Ga2SSe (P2_1/m, No. 11) was studied in r²SCAN (remark: doubtful: it includes the strain energy of another functional's geometry), where its formation energy from the elements equals -0.7 eV/atom.
Within SCAN, SnSi2O6 (C222) (P2 order with 33% unlike pairs) (remark: doubtful: it includes the strain energy of another functional's geometry) is found to have an energy relative to the C222 ordering with 67% unlike pairs of 20.11 meV atom⁻¹.
Within SevenNet-l3i5 (machine-learned potential), BaBiF6 (R-3m) (at 2 GPa) is found to have a volume per atom of 16 Å³ per atom.
C11H8BrN3O (P-1, No. 2) was studied in rev-vdW-DF2, where its calculated band gap E_g equals 2.2 eV.
GaNOZn (Pca2_1, No. 29) (uniaxial strain ∥ [100]: -1.5%) was studied in WC, where its calculated lowest direct bandgap equals 1.308 eV.
Co8Pt (I4/mmm, No. 139) was studied in PBEsol, where its mean density of states in a window of roughly ±0.2 eV centred on E_F equals 1.056 states/eV per atom, its spin polarisation of the electronic states near the Fermi level equals -66.94 %, its G_Hill equals 118.1 GPa, its Hill-averaged Young's modulus equals 305.1 GPa, its elastic tensor component C11 equals 431.8 GPa and its elastic tensor component C12 equals 106.5 GPa.
AgPt (R-3m, No. 166) was studied in PBEsol, where its volume per atom equals 16 Å³ per atom.
AgCdCuSe4Si (I-4, No. 82) was studied in HSE06, where its volume per atom equals 24 Å³ per atom.
N2NaV (Fd-3m, No. 227) was studied in PBEsol, where its volume per atom equals 17 Å³ per atom.
Within PBEsol, Cu2GeO3 (Cm, No. 8) is found to have a formation energy from the elements of -0.8 eV/atom.
IrPt3Si4Zr2 (P-4m2, No. 115) was studied in HSE06 (remark: doubtful: it includes the strain energy of another functional's geometry), where its formation energy from the elements equals -1.1 eV/atom.
Within TASK, Pb2HgSnS4 (Pmm2) (remark: doubtful) is found to have a refractive index at 589 nm of 4.101.
Cl6Mo (P-31m, No. 162) (at 1 gigapascals) was studied in LDA, where its m_e* equals 0.85 m_0.
Within HSE06, chalcopyrite AgAlTe2 is found to have a formation energy from the elements of -0.5 eV/atom.
Within SevenNet-l3i5 (machine-learned potential), CrNb3 (P6_3/mmc, No. 194) is found to have a compression modulus of 202 GPa.
Within MACE-MPA-0 (machine-learned potential), PtSnZn2 (Cmc2_1, No. 36) is found to have a lowest optical-branch frequency at the BZ center (negative for an imaginary mode) of 31.70 cm-1.